## single-layer GeS with the SnS-type structure, at -2% strain along the zigzag axis with the other axis held, uniform polarization reversal at fixed lattice, s is the path length over all atoms
r2SCAN+rVV10 results
remark: not checked against measurements; the gap closes away from the polar form, so it's sensitive to the k-mesh
ΔE at s = 0.21 Å relative to the starting configuration: 101.9 meV per 4-atom cell
ΔE at s = 0.42 Å relative to the starting configuration: 399.5 meV per 4-atom cell
ΔE at s = 0.67 Å relative to the starting configuration: 623.0 meV per 4-atom cell
ΔE at s = 1.1 Å relative to the starting configuration: 302.9 meV per 4-atom cell
ΔE at s = 1.45 Å relative to the starting configuration: 261.5 meV per 4-atom cell